| Formula | Symmetry | Case | Method | Result |
|---|---|---|---|---|
| DyMg₂In₃ | P4/mmm | (110) surface, slab: large | RPBE | RPBE adsorption energy of Cl -1.94 eV; DFT-RPBE OH adsorption energy -1.33 eV; difference in adsorption energy (Cl minus OH) calculated with the RPBE functional -0.609 eV |
| Ag2HgSiTe2Se2 | C2 | - | r²SCAN+rVV10 | density ρ 6.45 g/cc; formation energy with respect to competing phases 67 meV per atom; atomization energy per atom 2.98 eV per atom |